{"formula": "Ge3Si", "sg": "C2", "case": "Al_Si (next to 3 Ge and 1 Si), substitution level 1/6", "xc": "rSCAN", "remark": "doubtful: it includes the strain energy of another functional's geometry", "ΔE_sub [eV]": 0.5}